According to HISS, an O vacancy with added N near the interface of amorphous HfO2 on amorphous In2O3 (1.3 Å into the amorphous In2O3 from interface 1) (remark: one site in one model; a nearby site is lower; a lower state of another sort isn't counted; a lower structure may be missing; the passivant doesn't stay bonded at the defect; includes a wider rearrangement of the stack; an unsure charge correction; not checked against measurements) has a reaction energy of passivation with N<sub>2</sub> as the atomic reservoir, E<sub>F</sub> at midgap of amorphous In<sub>2</sub>O<sub>3</sub> (negative if exothermic) of -1.09 eV and a passivation reaction energy with NH<sub>3</sub> as source and 3/2 H<sub>2</sub> as by-product, E<sub>F</sub> at mid-gap of amorphous In<sub>2</sub>O<sub>3</sub> (negative if exothermic) of 0.14 eV.

According to HISS, an O vacancy with added N near the interface of amorphous Al2O3 on monolayer WSe2 (1.7 Å into the amorphous Al2O3 from interface 1) (remark: one site in one model; not checked against measurements) has a reaction energy for passivation exchanging atoms with gas-phase N<sub>2</sub>, Fermi level at mid-gap of monolayer WSe<sub>2</sub>, exothermic negative of -0.82 eV and a passivation reaction energy (negative if exothermic) from NH3, releasing 3/2 H2 (Fermi level at mid-gap of monolayer WSe2) of 0.41 eV.